Simulation summary

Co<sub>2</sub>MoB<sub>4</sub> (space group No. 71)
functional: PBEsol + Boltzmann transport
remark: the same calculation in r2SCAN missed its lab check
electrical resistivity due to phonon scattering at 295 K, current along a: 9.99 μΩ·cm
phonon-limited electrical resistivity along b at 295 K: 8.55 μΩ·cm
electron-phonon resistivity at 295 K along [001]: 13.9 μΩ·cm
direction-averaged phonon-limited resistivity at 295 K: 10.4 μΩ·cm